Calculated properties

| Compound | Symmetry | Case | Functional | Remark | Result |
|---|---|---|---|---|---|
| ZrTiTa₂Si₈ | C2 | vanadium substitutional on Ta, 1 in 6 | SG4 | - | N(E) within ~0.4 eV of EF 0.440 states/eV per atom |
| TiRh₈ | - | (110)-oriented film, about 11 Å thick ({100} on the underlying cubic axes), with Ru for the outermost Rh | HSE06 hybrid DFT | - | N(E) within ~0.2 eV of EF 0.847 states/eV per atom |
| NiAu₇ | Fm3̄m | Pt_{Au} (next to 10 Au and 2 Ni), 1 in 28 | PET-OMat-S (machine-learned potential) | - | substitutional energy -0.03 eV |
| Ga4Sb3As | Amm2 | - | DFT (PBEsol) | - | energy relative to the composition-weighted average of GaAs and GaSb in their P42/mnm forms 17.34 meV/atom |
| B₂PAs | I4̄2d | S_{As}, 1 in 10 | DFT (PBEsol) | - | calculated largest Eg near the Fermi energy 1.034 eV; calculated occupied-unoccupied gap 0.000 eV |
| Au₂Zn₂In | I4/mmm | (101)-oriented surface, 10.7 Å film | BEEF-vdW | doubtful: it includes the strain energy of another functional's geometry | surface energy per unit area 0.71 J m-2 |
| TaFe₄Zn | F4̄3m | - | DFT-LDA | - | N(E) within ~0.4 eV of EF 0.855 states/eV per atom; spin polarisation of the electronic states near the Fermi level -7.41 %; largest on-site spin moment 1.600 Bohr magnetons |
| SbSe2 | R-3m | sheet, 2 layers | DFT-LDA | - | N(E) within ~0.2 eV of EF 0.635 states/eV per atom |
| Ti₄TaRu₃Al₂ | P4mm | (110)-oriented surface, 8.5 Å film | HSE06 hybrid DFT | - | calculated energy gap 0.00 eV |
| Mg₂MnI₃Br₃ | P1 | - | DFT-LDA | - | largest on-site spin moment 4.231 Bohr magnetons |
| RhAsS | P213 | - | DFT-LDA | - | ΔEf -0.77 eV atom⁻¹ |
| Zr₂Cu₂P₃ | P1̄ | - | MS-PBEl | - | N(E) within ~0.4 eV of EF 0.351 states/eV per atom |
| NbPd14Ag | P4/mmm | neutral Nb-on-Pd antisite (site 5 of 5), 32-atom cell, from the pure elements | DFT-LDA | doubtful: it includes the strain energy of another functional's geometry | formation energy E_f -1.89 eV |
| TiMnRh₂ | P4/mmm | - | DFT (PBEsol) | - | c12 186.3 GPa; c13 139.7 GPa; c33 290.1 GPa; c44 91.79 GPa; largest on-site spin moment 3.839 Bohr magnetons; Hill-averaged Poisson ratio 0.321 |
| MnPt3Cu | Cmcm | (010) surface, 9.2 Å film | HSE06 hybrid DFT | not the ground state | calculated energy gap 0.00 eV |
| La₂NTe | Cccm | neutral V_{N}, 32-atom cell | HSE06 hybrid DFT | - | N(E) within ~0.4 eV of EF 0.474 states/eV per atom |
| ordered Sn₀.₀₆₂₅Ge₀.₇₅Si₀.₁₈₇₅ | Pm | B_{Ge} (site 9 of 12), 1 in 24 | r2SCAN+rVV10 | - | calculated occupied-unoccupied gap 0.000 eV |
| PdAuAg | C2 | (100) surface, 9.2 Å film | r2SCAN meta-GGA | doubtful | N(E) within ~0.2 eV of EF 0.338 states/eV per atom |
| Fe₂Co₂Al₇ | C2/m | (010)-oriented surface, 3.7 Å film | r2SCAN meta-GGA | - | calculated energy gap 0.00 eV |
| Ba₃Ti₂PbO₉ | Amm2 | neutral Pbᵢ, 30-atom cell, from the pure elements | DFT-LDA | doubtful: it includes the strain energy of another functional's geometry | formation energy E_f 6.64 eV |
| MgCd₂ZnTe₄ | C2 | I_{Te} (site 1 of 5), 1 in 16 | HSE06 hybrid DFT | - | calculated largest Eg near the Fermi energy 1.861 eV; calculated occupied-unoccupied gap 0.000 eV |
| Cu₂ZnI₄ | I4̄2m | (101)-oriented surface, 15.9 Å film | sX-LDA | - | E_vac − E_VBM 6.69 eV |
| Ba₂LaTaO₆ | R3̄ | Na_{Ta}, 1 in 4 | r2SCAN+rVV10 | doubtful: it includes the strain energy of another functional's geometry | substitutional energy 14.03 eV |
| Hf₂Ni₄ZnGa | P3̄m1 | (112̄0)-oriented surface, 10.1 Å film | HSE06 hybrid DFT | - | vacuum work function 4.35 eV |